DFT results

[MS0] Sr2PdCu [R3m]: density of states within about 0.2 eV of the Fermi energy = 0.655 states/eV per atom, average electron speed at the Fermi level = 4.858 10⁵ m/s
[SevenNet-0 (machine-learned potential)] InAgSe2O8 [No. 12]: min. optical phonon freq. at Γ (imag. as negative) = 22.77 1/cm
[DFT (PBEsol)] PdRbKH2 [No. 63]: me* = 0.31 m_e
[optB88-vdW] ordered Sn0.4Si0.4Ge0.2 [No. 160], -0.8% [0001] uniaxial strain: density of states within about 0.2 eV of the Fermi energy = 0.034 states/eV per atom, energy difference ΔE with respect to the unstrained lattice = 0.606 meV per atom, uniaxial normal stress (compression negative) = -0.893 GPa
[r2SCAN+SOC] HfTiVN3 [P3m1], +1.6% biaxial strain in the (0001) plane, other dimensions held: density of states within about 0.2 eV of the Fermi energy = 0.516 states/eV per atom, energy difference ΔE with respect to the unstrained lattice = 9.343 meV per atom, mean biaxial stress (tension positive) = 9.005 GPa
[rVV10] VTi5C6 [No. 164]: density of states within about 0.4 eV of the Fermi energy = 0.244 states/eV per atom
[SevenNet-0 (machine-learned potential)] tantalum(V) oxide [No. 65], P = 9 GPa: min. optical phonon freq. at Γ (imag. as negative) = 24.32 1/cm
[r2SCAN meta-GGA] RhScLa [No. 129]: c-axis resistivity scaling figure of merit (ρ0λ) = 8.942 10⁻¹⁶ Ω m²
[TM] ordered In0.25Al0.75P [No. 25]: calculated bandgap = 1.4 eV
[DFT-LDA] ordered Ge0.6Si0.4 [No. 166]: calculated minimum direct band gap = 0.898 eV
[TASK] Al2Se5 [I4/m]: calculated minimum direct band gap = 2.490 eV
[PET-OMat-S (machine-learned potential)] ordered AlP0.5As0.5 [No. 166], under biaxial strain of +2.4% in the (0001) plane, other dimensions fixed (remark: without LO-TO splitting): highest Γ-point phonon frequency = 307 1/cm
[r2SCAN meta-GGA] AlAu [No. 221]: theoretical density = 11.55 g cm⁻³, average nearest-neighbor distance ⟨dNN⟩ = 2.755 Å, lattice constant a = 3.181 Å, average distance from the Au site to its 8 nearest neighbors = 2.755 Å [measured: AlAu (monoclinic B31, P21/m): density = 10.7 g/cm³]
[SOGGA] ordered Sc0.25In0.25Al0.5N [No. 166]: min. optical phonon freq. at Γ (imag. as negative) = 117.3 1/cm, mean clamped-ion dielectric constant = 7.698, directionally averaged long-wavelength refractive index = 2.775, ne − no = 0.023
[DFT (PBEsol)] Ta [Im-3m], +2.4% uniaxial strain along [111], other dimensions held: intrinsic resistivity at 300 K = 14 μΩ cm [measured: unstrained Ta (bcc, Im-3m): resistivity = 13.1 μΩ cm]
[DFT (PBEsol)] WTiC [No. 8]: intrinsic resistivity at 300 K = 53 μΩ cm
[HSE06 hybrid DFT] ordered Cs0.5K0.5TlPb [No. 99] (remark: doubtful): density of states within about 0.2 eV of the Fermi energy = 0.200 states/eV per atom
[r2SCAN meta-GGA] D1a Ni4W, +1% [100] uniaxial strain (remark: without LO-TO splitting): highest Γ-point phonon frequency = 269 1/cm
[r2SCAN+D3(BJ)] AgH4MoNO4 [No. 82] (remark: doubtful): hole eff. mass (directional harmonic avg.) = 6.552 m_e
[r2SCAN meta-GGA] magnesium tellurite molybdate [No. 149], in the MgMnTeO6 lattice (remark: without LO-TO splitting): highest Γ-point phonon frequency = 768 1/cm
[PBEsol+SOC] omega-Zr [P6/mmm]: density of states within about 0.2 eV of the Fermi energy = 1.018 states/eV per atom, average electron speed at the Fermi level = 3.174 10⁵ m/s
[DFT (PBEsol)] AuPd2RhMg4 [No. 166]: cell volume per atom = 16 Å³ per atom
[DFT (PBEsol)] Sn3CoFe2 [No. 65]: longitudinal acoustic velocity (polycrystalline average) = 5.021 km s⁻¹, polycrystalline transverse sound velocity = 2.674 km s⁻¹, elastic Debye temperature θD = 347.5 K
[r2SCAN meta-GGA] ordered In0.2Al0.8P0.2As0.8 [No. 160]: cell volume per atom = 23 Å³ per atom